Calculated properties

| Formula | Symmetry | Theory | Bulk resistivity times mean free path along the axis where the product is largest [×10⁻¹⁶ Ω m²] |
|---|---|---|---|
| tetragonal Ca2Sc2Sb2O | I4/mmm | DFT-r2SCAN | 82.7 |
| tetragonal intermetallic Sr2CaAg3Bi4 | P-4m2 | r²SCAN+rVV10 | 350 |
| hexagonal vanadium zinc tin carbide V4ZnSnC2 | P-6m2 | DFT-r2SCAN | 121 |
| TiNb3V8 | P3m1 | DFT-r2SCAN | 18.5 |
| orthorhombic zirconium tantalum niobium boride ZrTa2NbB4 | Pmm2 | DFT-r2SCAN | 29.9 |
| EuPaP2 | R-3m | DFT-r2SCAN | 35.3 |
| orthorhombic intermetallic BaMg5Ga3 | Cmcm | DFT-r2SCAN | 36.8 |
| YCu8Zn4 | I4/mmm | DFT-r2SCAN | 14.4 |
| Pd2Ag2Ga7 | C2/m | DFT-r2SCAN | 18.8 |
| LaFeC | C2/m | DFT-r2SCAN | 58.5 |
| tetragonal intermetallic Hf2Cu2Al | P4/mbm | DFT-r2SCAN | 37.5 |
| Mg4In4Sn5 | I4/m | DFT-r2SCAN | 13.0 |